crystal & space group & case & method & result \\
\hline
LiTi$_3$S$_6$ & P$\bar{3}$m1 & neutral Li-on-S antisite defect (site 3 of 3), supercell size: 40 atoms & DFT (LDA) & density of states within about 0.4 eV of the Fermi level 0.452 states/eV per atom \\
Sr$_3$ZrTiRuO$_9$ & P3m1 & La at the Sr position (site 2 of 3), dopant: La, 16.7% & revPBE & density of states within about 0.4 eV of the Fermi level 0.212 states/eV per atom; spin polarisation near the Fermi level -68.71 %; net spin moment of the cell 2.984 μB; largest spin moment on one atom 1.081 μB \\